Within GGA-PBEsol, orthorhombic BeCd2Zn2S5 [Imm2] is found to have a direction-averaged hole mass mh (harmonic mean) of 0.376 mₑ, a G_Hill of 28.58 GPa, a Hill-averaged Young's modulus of 75.94 GPa, a νH of 0.329 and a longitudinal wave speed cL in a polycrystal of 5.083 km/s. HfTiNi6 [P-6m2] was studied in r²SCAN, where its mean atomic volume equals 12.0 Å3/atom. cubic LaYIr4 [F-43m] was studied in SevenNet-0 (machine-learned potential), where its longitudinal wave speed cL in a polycrystal equals 3.916 km/s, its transverse acoustic velocity vT in polycrystalline form equals 1.519 km/s and its Debye temperature from elastic constants equals 192.6 K. monoclinic WHfVO6 [P2] was studied in LDA, where its density of states N(E) averaged over approximately EF ± 0.2 eV equals 0.449 states/eV per atom, its spin polarization near EF equals -1.83 % and its maximum site-projected spin moment equals 0.772 Bohr magnetons. rhombohedral Hf2V3Co [R-3m] was studied in HSE06, where its bulk elastic modulus equals 182 GPa. orthorhombic Ti2GaGe3 [Amm2] (+2.4% biaxial strain in the (001) plane) was studied in PBEsol+DMFT, where its largest paramagnetic-state d-shell local moment at long times equals 0.101 Bohr magnetons, its maximum short-time (τ = 0) d-shell moment equals 1.641 Bohr magnetons and its effective mass enhancement equals 1.137. tetragonal IrCuGa4 [P4/mmm] was studied in PET-OMAD-S (machine-learned potential), where its G_Hill equals 26.52 GPa, its Hill-averaged Young's modulus equals 73.55 GPa, its c11 equals 150.2 GPa, its c12 equals 75.50 GPa, its c13 equals 94.98 GPa and its c33 equals 145.2 GPa. tetragonal K2SrSiO4 [I-42m] was studied in r²SCAN, where its me* equals 0.49 mₑ.